DFT (r2SCAN) run on F₁₂MnSb₂, freestanding sheet, +1.5% uniaxial strain in its plane, at right angles to a shortest lattice vector finished: ionization potential = 8.57 eV
DFT (r2SCAN) run on Fe₅Sc in P6/mmm, at 6 GPa (remark: doubtful) finished: volume = 13.4 Å³ per atom
DFT-PBEsol run on ordered TiTa₀.₅Nb₀.₅O₄ in Pm, +2.4% biaxial strain in the (100) plane, other dimensions held finished: energy relative to the unstrained cell = 17.51 meV/atom, mean in-plane stress, positive in tension = 10.45 GPa
DFT-PBEsol run on C₄Si₃Ti in P-4m2, +2.4% uniaxial strain along [001] finished: volume = 11.1 Å³ per atom